Simulation summary

Fe$_{0.75}$Cd$_{0.25}$Pt (P4/mmm, #123), substitutionally disordered alloy
functional: r²SCAN
average NN distance d(Fe–Fe): 2.76 Å
⟨d$_{NN}$(Fe–Cd)⟩: 2.88 Å
⟨d$_{NN}$(Fe–Pt)⟩: 2.71 Å
average NN distance d(Cd–Cd): 2.87 Å
⟨d$_{NN}$(Cd–Pt)⟩: 2.78 Å

Pd0.492Pt0.508 (Fm-3m), random alloy
functional: r²SCAN
average NN distance d(Pd–Pd): 2.77 Å
⟨d$_{NN}$(Pd–Pt)⟩: 2.78 Å
average NN distance d(Pt–Pt): 2.77 Å

In0.892Al0.108P (F-43m), random alloy
functional: r2SCAN+rVV10
⟨d$_{NN}$(In–P)⟩: 2.55 Å
⟨d$_{NN}$(Al–P)⟩: 2.39 Å

YV$_{0.5}$Al$_{0.5}$O$_3$ (Pnma, #62), substitutionally disordered alloy
functional: r2SCAN+U
⟨d$_{NN}$(V–O)⟩: 2.01 Å
⟨d$_{NN}$(Al–O)⟩: 1.93 Å

Ge0.107Sn0.893S (Pnma), random alloy
functional: r2SCAN+rVV10
⟨d$_{NN}$(Ge–S)⟩: 2.44 Å
⟨d$_{NN}$(Sn–S)⟩: 2.64 Å

Ga$_{0.75}$Fe$_{0.25}$N (F$\bar{4}$3m, #216), substitutionally disordered alloy
functional: r²SCAN
⟨d$_{NN}$(Ga–N)⟩: 1.95 Å
⟨d$_{NN}$(Fe–N)⟩: 1.96 Å

BaMo0.5Sn0.5(PO4)2 (P-1), random alloy
functional: r2SCAN+U
⟨d$_{NN}$(Mo–O)⟩: 2.03 Å
⟨d$_{NN}$(Sn–O)⟩: 2.04 Å

NbSe$_{1.5}$S$_{0.5}$ (P6$_3$/mmc, #194), substitutionally disordered alloy
functional: r2SCAN+rVV10
⟨d$_{NN}$(Nb–Se)⟩: 2.61 Å
⟨d$_{NN}$(Nb–S)⟩: 2.48 Å

Pd$_2$Ge$_{0.476}$As$_{0.524}$ (P$\bar{6}$2m, #189), substitutionally disordered alloy
functional: r²SCAN
⟨d$_{NN}$(Pd–Ge)⟩: 2.61 Å
⟨d$_{NN}$(Pd–As)⟩: 2.62 Å

TiSSe (P$\bar{3}$m1, #164), substitutionally disordered alloy
functional: r2SCAN+rVV10
⟨d$_{NN}$(Ti–S)⟩: 2.42 Å
⟨d$_{NN}$(Ti–Se)⟩: 2.55 Å

Pb0.233In0.767Te (Fm-3m), random alloy
functional: r2SCAN+rVV10
⟨d$_{NN}$(Pb–Te)⟩: 3.19 Å
⟨d$_{NN}$(In–Te)⟩: 3.12 Å

In$_{0.378}$Al$_{0.622}$Sb (F$\bar{4}$3m, #216), substitutionally disordered alloy
functional: r2SCAN+rVV10
⟨d$_{NN}$(In–Sb)⟩: 2.81 Å
⟨d$_{NN}$(Al–Sb)⟩: 2.68 Å

Fe$_2$Mn$_{0.25}$V$_{0.75}$Al (Fm$\bar{3}$m, #225), substitutionally disordered alloy
functional: r²SCAN
remark: HSE06's gap comes out narrower than the semilocal one, so one of them is wrong
⟨d$_{NN}$(Fe–Mn)⟩: 2.45 Å
⟨d$_{NN}$(Fe–V)⟩: 2.45 Å

Cr$_2$Ga$_{0.5}$Ge$_{0.5}$C (P6$_3$/mmc, #194), substitutionally disordered alloy
functional: r²SCAN
⟨d$_{NN}$(Cr–Ga)⟩: 2.66 Å
⟨d$_{NN}$(Cr–Ge)⟩: 2.65 Å
average NN distance d(Ga–Ga): 2.94 Å
⟨d$_{NN}$(Ga–Ge)⟩: 2.98 Å
average NN distance d(Ge–Ge): 3.04 Å

Ni0.125Mg0.875TiO3 (R-3), random alloy
functional: r2SCAN+U
⟨d$_{NN}$(Ni–O)⟩: 2.09 Å
⟨d$_{NN}$(Mg–O)⟩: 2.10 Å

Nb$_{0.5}$Ta$_{0.5}$S$_2$ (P6$_3$/mmc, #194), substitutionally disordered alloy
functional: r2SCAN+rVV10
⟨d$_{NN}$(Nb–S)⟩: 2.48 Å
⟨d$_{NN}$(Ta–S)⟩: 2.47 Å